wurtzite gallium mononitride, Ni_Ga center, charge -1, spin 1, about C1 symmetry, nucleus: Ga with 4 N at 1.90 to 1.96 Å, 3.21 Å from the atom with the most spin; DD-PBE0 on HSE06 geometries; nuclear quadrupole coupling constant (NQCC) of gallium-69 -14.1 MHz; local spin population from Voronoi analysis -0.001 electrons
monoclinic gallium sesquioxide, Hᵢ–V_Ga pair, charge -1, spin 1/2, on the Ga site with 4 O at a mean 1.84 Å, about Cs symmetry, nucleus: Ga with 6 O at 1.95 to 2.05 Å, part of the defect, 3.66 Å from the atom with the most spin; DFT-HSE06; nuclear quadrupole coupling constant (NQCC) of gallium-69 18.6 MHz; η 0.49; local spin population from Voronoi analysis 0.000 electrons
indium gallium zinc oxide (P2/m), V_In center, Ga and Zn ordered in rows, charge -2, spin 1/2, on the In site with 6 O at a mean 2.19 Å, about Cs symmetry, nucleus: Ga with 5 O at 1.87 to 2.19 Å, 3.7 Å from the atom with the most spin, mean of 2 alike; PBEsol on HSE06 geometries; nuclear quadrupole coupling constant (NQCC) of gallium-69 8.65 MHz; local spin population from Voronoi analysis 0.000 electrons